{"formula": "Ti3Tc2C4", "sg": "R-3m, no. 166", "xc": "r²SCAN", "net spin moment [μB/atom]": 0.00}
{"formula": "ScSn3", "sg": "Cmcm, no. 63", "xc": "GGA-PBEsol", "net spin moment [μB/atom]": 0.00}
{"formula": "YAc2CoO6", "sg": "R-3, no. 148", "xc": "r2SCAN+U", "net spin moment [μB/atom]": 0.00}
{"formula": "Na4SnO3", "sg": "Cc, no. 9", "xc": "r2SCAN+rVV10", "net spin moment [μB/atom]": 0.00}
{"formula": "α-BaZn2As2", "xc": "HSE", "net spin moment [μB/atom]": 0.00}
{"formula": "Ca2GeAsCl5", "sg": "P3m1, no. 156", "xc": "r2SCAN+rVV10", "net spin moment [μB/atom]": 0.00}
{"formula": "CsBrClF", "sg": "Cm, no. 8", "xc": "r²SCAN", "net spin moment [μB/atom]": 0.00}
{"formula": "Cs4ZrTe3Se", "sg": "P2_1/m, no. 11", "xc": "r2SCAN+rVV10", "net spin moment [μB/atom]": 0.00}